First-principles data

ordered GeTe0.75Se0.25 (space group Pm-3m, no. 221) by SCAN (remark: doubtful: it includes the strain energy of another functional's geometry) -> formation energy referenced to the Fm-3m phases of GeTe and GeSe 22.25 meV atom⁻¹